Simulation summary

* cubic C (carbon) (Fd3̄m), substitutional Be (Be_C), charge -1, spin 1/2, about C3v symmetry, nucleus: C with 3 C at 1.50 to 1.53 Å and 1 Be at 1.63 Å, 2.72 Å from the atom with the most spin, mean of 3 alike: DFT-HSE06 smallest-magnitude principal value of the ¹³C hyperfine tensor 5.82 MHz, ¹³C hyperfine principal value A2 (intermediate in magnitude) 6.01 MHz, principal ¹³C hyperfine coupling constant of largest magnitude 22.9 MHz, core polarisation term of the ¹³C isotropic HFCC -5.61 MHz
* 4H-carborundum (P6₃mc), Cl–Ti complex (Cl_C–Ti_Si), 4H polytype, charge +2, spin 1/2, on the quasi-cubic site of C and the quasi-cubic site of Si, about Cs symmetry, nucleus: C with 4 Si at 1.86 to 1.89 Å, 4.02 Å from the atom with the most spin, mean of 2 alike: DFT-HSE06 smallest-magnitude principal value of the ¹³C hyperfine tensor 11.7 MHz, ¹³C hyperfine principal value A2 (intermediate in magnitude) 11.9 MHz, principal ¹³C hyperfine coupling constant of largest magnitude 14.8 MHz, core polarisation term of the ¹³C isotropic HFCC -0.65 MHz